Simulation summary

Cu2SrCaMg2Si2N6 (C2)
functional: DD-r2SCANH
computed smallest direct gap: 3.350 eV

Zn4Si3GeO12 (P-1), at 10 GPa
functional: GLLB-SC
computed smallest direct gap: 6.036 eV